Calculated properties

We ran r²SCAN+rVV10 on VO$_5$P in #85 and found that its formation energy per atom is -2.5 eV atom⁻¹. Experiment gives VO5P (phase not stated) a formation enthalpy of -1658.5 kJ/mol (298 K).